Simulation summary

| Compound | Symmetry | System | Theory | Remark | Result |
|---|---|---|---|---|---|
| amorphous SiO2 with F (rearranged, 1.4 HF adsorbed per nm²) | - | removal of one surface atom as SiF4(g), cell area 1.45 nm² | RPBE//r2SCAN+rVV10 | not checked against measurements; a rebuilt layer, which a real surface needn't reach; an upper bound; one patch of a glass that a learned potential made | removal energy at the easiest site found, with any ligands taken from the surface 1.65 eV |
| vacuum-separated HfO2 (001) slab containing 6 cation planes and constructed from the non-centrosymmetric orthorhombic structure (space group Pca2_1) | - | c as the polar axis, each termination takes up 1 HF per cell of area 26 Å², terminations named for their as-cleaved polarity | LDA on r2SCAN+rVV10 geometries | not checked against measurements; the film left that phase as it relaxed, and what it became depends on the search; rough, as the bare film leaves this phase | average adsorption energy E_ads per HF molecule, referenced to the clean slab (negative if favourable) -2.483 eV |
| LiPd2Sn | No. 225 | - | r2SCAN | not checked against measurements; the lattice has imaginary phonons at 295 K in one or more functionals | squared free-carrier (Drude) plasma energy 58.1 eV² |
| Sr2HfO4 member of the Ruddlesden-Popper homologous series | - | (001) film, 0% epitaxial strain, P42/ncm phase, ideal RP cell axes, a ≤ b | LDA | the same calculation in r2SCAN+rVV10 missed its lab check; r2SCAN+rVV10 missed a lab check of how strain shifts anatase's soft mode | soft-mode frequency (E ∥ a) 167 cm-1; soft phonon frequency for polarization along b 167 cm-1; soft-mode frequency along the c axis 163 cm-1; proportion of the ionic dielectric response along a arising from the soft phonon 0.15; soft-mode fraction of the ionic dielectric tensor component ε_ion,bb 0.15; fractional soft-mode contribution to ε_ion along c 0.21 |
| In-Ga-Zn oxide (amorphous, 1:3:2 metal atomic ratio) | - | H atom (neighbours Zn at 1.69 Å (which has 3 O), In at 2.03 Å (5 O); nearest O at 2.42 and 2.56 Å) at an O vacancy holding two H (charge 0; as two H on metals; the missing O was bonded to 1 In, 1 Ga and 2 Zn; nearest metals Zn at 1.7 Å, Ga at 1.9 Å, Zn at 2.3 Å, In at 2.4 Å and Zn at 3.5 Å) | HSE06 on r2SCAN geometries | such values missed their lab check, which had only other elements; a learned potential made the glass | C_Q(²H) 0.058 MHz; electric field gradient asymmetry parameter 0.02 |
| V_O near an interface of HfO2/SiO2/Si(110) | - | 0.5 Å into the amorphous SiO2 from interface 1, the upper (110) face of Si against SiO2, total charge 0, reaction: Si-Si + H2 → Si-H + H-Si | HISS | one path at one site in one model; not checked against measurements | activation barrier in the forward direction 1.42 eV; barrier height for the reverse reaction 2.19 eV; total-energy change from initial to final state -0.77 eV |
| Co(0001) with a terrace I coverage of 4.8 nm⁻² | - | etch step *CoI + *I → CoI2(g) (the Co is an adatom, and takes I from the terrace), cell area 0.84 nm² | rev-vdW-DF2//r2SCAN+rVV10 | not checked against measurements; another form of the site takes a further ligand with no barrier | ΔE_rxn with the product adsorbed in its lowest-energy form found -0.38 eV |
| Mo(110) with 8.0 F per nm² on its terrace | - | etch step *MoF3 + *F → MoF4(g) (the Mo is an adatom, and takes F from the terrace), 1.12 nm² cell | r2SCAN+rVV10 | the open-shell product is less sure | zero-point correction to the reaction energy to the separated products -0.05 eV |
| O vacancy near the monoclinic-ZrO2(001)/amorphous-SiO2 interface | - | a-SiO2 side, 0.6 Å from interface 1, local coordination 1 Si + 1 Zr | r2SCAN | one site in one model; the same calculation in HSE06 missed its lab check | effective correlation energy U_eff at charge state +1 -0.53 eV; effective correlation energy U_eff at charge state 0 1.08 eV |
| W (110), bare | - | reaction MoCl5 → MoCl4* + Cl* at a full inhibitor layer of trimethylamine (bound by NMe3 → C3H8N* + ½ H2; 3.4 per nm²), less one molecule per cell,, cell footprint 1.48 nm², gas pressure set to 10 Pa | transition-state theory on rev-vdW-DF2//r2SCAN+rVV10 | not checked against measurements; an unconfirmed saddle; other bonds change too; with estimated vibrations | base-10 logarithm of the per-site net rate in s⁻¹ at 250 °C, assuming no competing reactions 4.1; base-10 logarithm of the per-site net rate in s⁻¹ at 400 °C, assuming no competing reactions 4.1; base-10 logarithm of the per-site net rate in s⁻¹ at 550 °C, assuming no competing reactions 4.0 |
| H-terminated Si(111) (one H per top-layer Si atom) | - | surface Si atom (bonded to H and 3 Si; 0.9 Å below the adsorbate-free surface's top heavy atom) beside reacted F2 (split into 2 × F (on Si)), surface coverage 0.87 nm⁻² | HSE06 ΔSCF on r2SCAN+rVV10 geometries | other products may be lower | Si 2p3/2 core-electron binding energy (CEBE) from the adsorbate-free substrate's vacuum level on a scale anchored to one measured line 104.13 eV; Si 2p3/2 BE shift from the substrate signal 0.07 eV |
| MoSi2 | No. 139 | unsupported 1.81-nm-thick nanosheet with (110) faces, made, [1-1-1] transport, 8 ML slab, 300 K | PBEsol + non-self-consistent spin-orbit coupling on rescaled r2SCAN geometries | not checked against measurements | ballistic conductance per unit width 6.87 G₀/nm; G_ballistic/A 0.294 ×10¹⁵ S/m²; ballistic conductance per unit area normalised by its bulk value 1.90; conductivity normalised by its bulk value at the same constant τ 1.04 |
| oxygen vacancy near the a-HfO2/a-In2O3 interface | - | 2.6 Å into the amorphous In2O3 from interface 2, total charge 0, reaction: the O vacancy + H2 → 2 H on its cations | r2SCAN+rVV10 + transition-state theory with a kT/h prefactor | one path at one site in one model; may include a change elsewhere in the stack; not checked against measurements | log10 of the backward rate constant in s⁻¹, including ZPE correction, at 125 °C -0.3; log10 of the backward rate constant in s⁻¹, including ZPE correction, at 400 °C 5.3 |
| a free-standing (100) film of 4 cation layers cut from rutile (P42/mnm) SnO2 | - | bare | HSE06 on r2SCAN+rVV10 geometries | not checked against measurements; the k-mesh can miss a band edge | electron affinity E_vac − EC (bulk EC, avg. of both faces) 6.34 eV |
| β-Si3N4(0001) with 6.0 NH2 and 6.0 NH per nm² | - | reaction N-MoCl4* + N2H4 → N-MoCl3(NHNH2)* + HCl (co-reactant's ligand exchange; following N-H* + MoCl5 → N-MoCl4* + HCl; the grafted Mo is bonded to one N of the surface; one surface proton has also moved), 1.50 nm² cell | transition-state theory on RPBE//r2SCAN+rVV10 | r2SCAN+rVV10 missed its lab check on barriers; a lower path may exist; the products lie above the transition state; the saddle may be that of another motion | base-10 logarithm of the per-site rate (s⁻¹, per free site) of barrier crossing from the gas at 1 Torr and 100 °C -6.2; base-10 logarithm of the per-site rate (s⁻¹, per free site) of barrier crossing from the gas at 1 Torr and 200 °C -4.5; base-10 logarithm of the per-site rate (s⁻¹, per free site) of barrier crossing from the gas at 1 Torr and 300 °C -3.4; base-10 logarithm of the per-site rate (s⁻¹, per free site) of barrier crossing from the gas at 1 Torr and 400 °C -2.5; log10[k(100 °C)/s⁻¹], starting from the adsorbed state 1.5; log10[k(200 °C)/s⁻¹], starting from the adsorbed state 4.0 |
| freestanding ZrO2 membrane with (001) faces and 6 cation layers, derived from the tetragonal P42/nmc polymorph | - | indexed using lattice parameters 3.6, 3.6 and 5.2 Å, applied biaxial strain of +1.5%, nothing adsorbed | r2SCAN+rVV10 | not checked against measurements; it may have no barrier to the lower form; only metastable | mean cation–O bond length for 2-coordinate O at the surface 2.03 Å; average net atomic charge (Bader) of surface oxygen with 2 cation neighbors -1.27 e; mean cation–O bond length for 3-coordinate O at the surface 2.11 Å; average net atomic charge (Bader) of surface oxygen with 3 cation neighbors -1.33 e |